DFT results

## tetragonal CsZnP [P4/nmm, no. 129]
r2SCAN+rVV10 results
average volume per atom: 25.8 Å³ per atom

## tetragonal Na$_{2}$Li$_{2}$Cr$_{3}$F$_{12}$ [P4$_{2}$/n, no. 86]
r2SCAN+U results
average volume per atom: 11.2 Å³ per atom

## monoclinic V$_{3}$RuOs$_{2}$Be$_{2}$ [C2, no. 5]
r²SCAN results
average volume per atom: 12.2 Å³ per atom

## orthorhombic BaNiN [Pnma, no. 62]
r2SCAN+rVV10 results
average volume per atom: 20.0 Å³ per atom

## tetragonal Pb$_{2}$MnF$_{6}$ [I4/mmm, no. 139]
r2SCAN+U results
average volume per atom: 14.4 Å³ per atom

## Cs5AuTe2 (cesium gold telluride) [C2/c, No. 15]
GGA-PBE results
average volume per atom: 64.9 Å³ per atom

## monoclinic PbHfF$_{6}$ [P2$_{1}$/m, no. 11]
r²SCAN results
average volume per atom: 13.6 Å³ per atom

## orthorhombic Be$_{2}$OF$_{2}$ [Cmc2$_{1}$, no. 36]
r2SCAN+rVV10 results
average volume per atom: 8.4 Å³ per atom